CH₂C(O)CHC(C)O on Rh(100) by rev-vdW-DF2 → nearest surface Rh distance from adsorbate C 2.03 Å, nearest surface Rh distance from adsorbate O 2.13 Å, longest C-C bond length in the adsorbate 1.51 Å, longest C–O bond in the adsorbed species 1.35 Å